Simulation summary

According to r2SCAN meta-GGA, tetragonal Ti2IrPd (P4/mmm) has a mean atomic volume of 15.1 Å^3/atom.